Computed values

Crystal; Symmetry; Case; Theory; Remark; Result
tetragonal InGeSbTe₄; I4̄m2, #119; -; DFT-PBEsol; -; electronic density of states near the Fermi level (within about 0.2 eV) 0.389 states/eV per atom
orthorhombic Hf₃CN₂; Cmmm, #65; -; WC; -; electronic density of states near the Fermi level (within about 0.4 eV) 0.245 states/eV per atom
monoclinic Al₅In₂PAs₆; Cm, #8; shear strain of +5.4% between the [100] and [010] directions; DFT-r2SCAN; -; "average nearest-neighbor distance 2.455 Å; shortest In–neighbor distance in the first coordination shell 2.593 Å; largest In–ligand distance in the first coordination shell 2.633 Å"
monoclinic SnIn₃; C2/m, #12; -; DFT-PBE; -; mean Fermi speed 10.40 10⁵ m/s
monoclinic Ni₅Pt; P2/m, #10; under uniaxial strain of +0.75% in the [010] direction; MACE-MPA-0 (machine-learned potential); -; "energy difference ΔE with respect to the unstrained lattice 0.510 meV/atom; applied uniaxial stress (σ > 0 for tension) 1.805 GPa"
monoclinic Zn₃Ni₃Ge₂; Pm, #6; (001) in-plane biaxial strain of +0.5%; DFT-PBEsol; -; volume 12.5 Å3/atom
GaTe; -; sheet; RPBE; -; computed energy band gap 1.56 eV
In4PAs3; I-42m; -; mBJ; -; computed direct band gap 0.588 eV
NaLaZr2O6; P4/mmm; -; DFT-PBE; -; computed direct band gap 3.351 eV
orthorhombic AlFeBi₂O₆; Pmm2, #25; (001) in-plane biaxial strain of +2%; rev-vdW-DF2; not the ground state; "lattice parameter a 3.761 Å; lattice parameter b 7.512 Å; unit cell dimension c 4.590 Å; density ρ 7.642 g/cm3; average nearest-neighbor distance 1.956 Å; shortest Bi–neighbor distance in the first coordination shell 2.331 Å"
hexagonal WSeTe; P6̄m2, #187; -; rev-vdW-DF2; -; "density ρ 9.385 g/cm3; average nearest-neighbor distance 2.647 Å; lattice parameter a 3.421 Å; W-site bond length averaged over the 6 nearest neighbours 2.647 Å"
orthorhombic NbZrSi₄; F222, #22; -; PET-OMat-S (machine-learned potential); -; B_0 143 GPa